First-principles data

GLLB-SC predicts that Zn₂Be₃Mg₃S₈ in C2/m has a mean electron effective mass of 0.75 m_e.
PBE predicts that Cd2Pb3Se2Te3 in Cm has a mean electron effective mass of 0.56 m_e.
r2SCAN gives TaLaSe₄ in Cmc2₁ a mean electron effective mass of 0.46 m_e.
PBE predicts that Ti₂PbSrO₆ in Fm-3m (remark: doubtful) has a mean electron effective mass of 0.63 m_e.
PBEsol predicts that Al₃Ga₄ScN₈ in Pm has a mean electron effective mass of 0.25 m_e.
RPBE predicts that tetragonal ZrO₂ ((100) plane strained biaxially by -4.5%) has a mean electron effective mass of 0.79 m_e.
rev-vdW-DF2 predicts that Al₃GaIn₂P₂N₄ in P1 ((001) in-plane biaxial strain of +3.6%, no out-of-plane cell relaxation) has a mean electron effective mass of 0.12 m_e.
rev-vdW-DF2 gives AlYN₂ in R3m a mean electron effective mass of 0.25 m_e.
rev-vdW-DF2 gives Li₅PS₄Cl₂ in Amm2 (-1.5% [010] uniaxial strain) a mean electron effective mass of 1.26 m_e.
WC gives Ge₂TiSnO₆ in P4mm a mean electron effective mass of 0.48 m_e.
r2SCAN predicts that Li5ClBr4 in I4/mmm has a mean electron effective mass of 0.38 m_e.
r2SCAN gives MgLaInO4 in I4mm (on the lattice of MgLaYO4) a mean electron effective mass of 0.31 m_e.
PBEsol predicts that thortveitite-type V₂Cd₂O₇ ((001) plane strained biaxially by -3.6%) (remark: doubtful) has a mean electron effective mass of 1.16 m_e.
As measured, ZnGaInO4 (amorphous) has an electron mass of 0.34 m_e. r²SCAN+rVV10 predicts that ZnGaInO₄ in R3m has a mean electron effective mass of 0.22 m_e.
optB86b-vdW predicts that a sheet of Mo2SSe3 (-0.8% biaxial strain in its plane) has a mean electron effective mass of 0.56 m_e.
PBEsol gives alpha-quartz GeO2 in P3221 (-0.75% uniaxial strain along [1-100]) a mean electron effective mass of 0.40 m_e.
r2SCAN predicts that Ta₂O₅ in Pmm2 ((001) plane strained biaxially by -1%) has a mean electron effective mass of 0.59 m_e.
optB88-vdW predicts that InGa2BN4 in Pm has a mean electron effective mass of 0.18 m_e.
optB88-vdW gives Sn₂Cs₂Cl₃Br₃ in Pmm2 a mean electron effective mass of 0.24 m_e.
r²SCAN+D3(BJ) gives WTiO₅ in I4mm (remark: doubtful) a mean electron effective mass of 0.41 m_e.
PBE predicts that NbTaLi₂O₆ in C2 (+1% [010] uniaxial strain) (remark: doubtful) has a mean electron effective mass of 3.81 m_e.
r2SCAN predicts that TiGeN2O in Cc has a mean electron effective mass of 2.16 m_e.
r²SCAN+rVV10 gives ScSbSeTe₂ in Cm a mean electron effective mass of 0.52 m_e.
PBEsol gives Pb₄STe₃ in Pm (remark: doubtful) a mean electron effective mass of 0.21 m_e.
PBEsol predicts that SnZnO₃ in C2/m (+2% [010] uniaxial strain) has a mean electron effective mass of 0.16 m_e.
PBEsol predicts that trigonal K₂GeF₆ (-1.5% [0001] uniaxial strain) has a mean electron effective mass of 0.67 m_e.
GLLB-SC predicts that SnGeSi₂O₈ in P1 has a mean electron effective mass of 0.82 m_e.
PW91 gives SnTi₃O₈ in R-3 a mean electron effective mass of 1.53 m_e.
WC gives AlNaTe₂ in I4/mcm a mean electron effective mass of 0.28 m_e.
PBEsol gives Y₂LiNaSe₄ in Cm a mean electron effective mass of 0.43 m_e.
PBEsol gives AlInCs₂H₆ in Fm-3m (remark: doubtful: the gap is so narrow that the bands may be inverted) a mean electron effective mass of 0.51 m_e.
r²SCAN+D3(BJ) predicts that RuO₄ in C2/c (at 6 gigapascals) has a mean electron effective mass of 3.04 m_e.